Calculated properties

MgNNi₂Rh (space group P4/mmm, no. 123) / r2SCAN (remark: metallic, and in good metals electrons carry most of the heat) / B/G 3.02 / vl 6.18 km s⁻¹ / shear sound velocity 2.96 km s⁻¹ / mean sound speed 3.33 km s⁻¹ / θ_Debye 438 K / theoretical minimum κL 1.3 W/m-K